Simulation summary

Y2GeTe4 in R-3m; r2SCAN+rVV10; calculated density: 5.59 g/cm³; energy above the convex hull of competing phases: 97 meV per atom; E_coh: 4.38 eV atom⁻¹
La2O3 in Pnma; DFT-HSE06; theoretical Eg (direct): 4.08 eV; theoretical band gap with SOC: 3.82 eV; vs experiment: La2O3 (C-form, Ia-3): optical gap = 5.6 eV (film, onset of strong absorption, UV absorption edge); La2O3 (P-3m1): band gap = 5.5 eV
Sr8ScAl3Ru4O24 in Pm-3m; r2SCAN+U; calculated density: 5.70 g/cm³; energy above the convex hull of competing phases: 15 meV per atom
NaFe3O5 in F23; r2SCAN+U; shear modulus of elasticity: 23 GPa; elastic modulus: 58 GPa
In2RuO6 in P321; DFT-r2SCAN; total magnetic moment per atom: 0.22 μB/atom
SrScRhS4 in P21/m; DFT-r2SCAN; volume per atom: 22.4 Å³ per atom
Al3CrO6 in P321; r2SCAN+U; shear modulus of elasticity: 151 GPa; elastic modulus: 375 GPa
BaV2Sb2 in Pmm2; DFT-r2SCAN; heat of formation: -0.59 eV atom⁻¹
Sr3ZrSe5 in C2/c; DFT-r2SCAN; heat of formation: -2.05 eV atom⁻¹
wurtzite AlN (21-30); DFT-r2SCAN; E_surf: 2.53 J/m^2
YFe2Ge2 in I4/mmm; DFT-PBEsol; calculated density: 7.38 g/cm³; energy above the convex hull of competing phases: -10 meV per atom; electronic DOS g(EF): 0.57 per eV per atom
Pt3P2 in Cm; the learned potential PET-MAD, at its own relaxed structure and not DFT's; MLIP-relaxed volume: 16.90 Å³ per atom; MLFF-predicted E_form after MLFF relaxation: -0.294 eV atom⁻¹; energy relative to competing phases from a machine-learning potential at its own optimized geometries: 247 meV per atom
V2SiO4 in Fddd; r2SCAN+U; volume per atom: 10.9 Å³ per atom
SrY2S2F4 in I4/mmm; AFQMC on cohesion (with the RPA's size correction); auxiliary-field QMC cohesive energy E_coh: 5.79 eV atom⁻¹; fraction of the cohesive energy due to electron correlation: 25 %
Y2O3 in Fddd; DD-r2SCANH with spin-orbit coupling; DD-r²SCANH direct–fundamental gap difference Eg,dir − Eg: 0.23 eV
CuAlSn2O6 in Pc; r2SCAN+rVV10; volume per atom: 11.8 Å³ per atom